First-principles data

We ran r²SCAN on an O atom (bonded to 3 In; to 3 In and 1 Ga without the defect; 2.95 Å from the defect) at an O vacancy holding one H (charge +1; as H on metal; the missing O was bonded to 4 In; nearest metals In at 2.2 Å, In at 2.4 Å, In at 2.6 Å, In at 2.7 Å and Ga at 2.9 Å) in non-crystalline In-Ga oxide of metal composition In:Ga = 3:1 (remark: such values missed their lab check; a learned potential made the glass) and found that its quadrupole coupling C_Q of ¹⁷O is -3.17 MHz and its field-gradient asymmetry η is 0.88.

We ran r²SCAN on an O atom (bonded to 2 In and 2 Zn; 3.23 Å from the defect) at interstitial H (charge -1; as a hydroxyl; nearest metals Zn at 2.0 Å, Zn at 2.3 Å, Zn at 2.5 Å, Zn at 2.5 Å and Zn at 2.8 Å) in non-crystalline In-Zn oxide of metal composition In:Zn = 1:5 (remark: such values missed their lab check; a learned potential made the glass; it may ionize in a larger cell; metals trap two of the electrons, and in HSE06 such forms are almost never as stable as charge +1) and found that its quadrupole coupling C_Q of ¹⁷O is 2.38 MHz and its field-gradient asymmetry η is 0.36.

We ran r²SCAN on an O atom (bonded to 3 Zn; 2.91 Å from the defect) at an O vacancy with one H 3.7 Å away (charge -1; as H on metal; the missing O was bonded to 4 Zn; the metals nearest to the vacant site are Zn at 1.3 Å, Zn at 1.7 Å, Zn at 1.7 Å, Zn at 2.8 Å and In at 3.3 Å) in non-crystalline In-Zn oxide of metal composition In:Zn = 1:3 (remark: not checked against measurements; a learned potential made the glass; it may ionize in a larger cell; metals trap two of the electrons, and in HSE06 such forms are almost never as stable as charge +1; includes a lasting rearrangement of the glass; without the cell's charged background, about 0.2 eV higher per unit of positive charge; with the core hole its sign may differ) and found that its initial-state O 1s binding-energy shift (relative to its element's mean in the defect-free film) is -0.68 eV and its initial-state O 1s binding-energy shift (relative to the same atom without the defect) is -0.18 eV.

We ran HSE06 on r2SCAN geometries on an O atom (bonded to 4 In at 2.15 to 2.30 Å) in amorphous In-Ga-Zn oxide (In:Ga:Zn = 4:1:1) (defect-free, quenched sample 7) (remark: such values missed their lab check; a learned potential made the glass) and found that its quadrupole coupling C_Q of ¹⁷O is -2.66 MHz.